{"compound": "free-standing ZrO2 slab (parent phase: monoclinic P21/c, orientation: (001), cation layers: 6)", "system": "surface oxygen replaced by fluorine (2 F per O), 1 O exchanged per side per 27 Å²", "method": "r²SCAN+rVV10", "remark": "not checked against measurements", "mean effective coordination number CN_eff for cation plane 1 from the top surface and its counterpart from the bottom surface": 5.9, "mean effective coordination number CN_eff for cation plane 2 from the top surface and its counterpart from the bottom surface": 6.7, "mean effective coordination number CN_eff for cation plane 3 from the top surface and its counterpart from the bottom surface": 6.7}
{"compound": "vacuum-separated HfO2 (110) slab containing 8 cation planes and constructed from the non-centrosymmetric orthorhombic structure (space group Pca2_1)", "system": "polarization axis c, -1.5% applied biaxial strain, adsorbate-free", "method": "r²SCAN+rVV10", "remark": "not checked against measurements", "mean effective coordination number CN_eff for cation plane 1 from the top surface and its counterpart from the bottom surface": 5.3, "mean effective coordination number CN_eff for cation plane 2 from the top surface and its counterpart from the bottom surface": 6.7, "mean effective coordination number CN_eff for cation plane 3 from the top surface and its counterpart from the bottom surface": 6.9, "mean effective coordination number CN_eff for cation plane 4 from the top surface and its counterpart from the bottom surface": 6.8}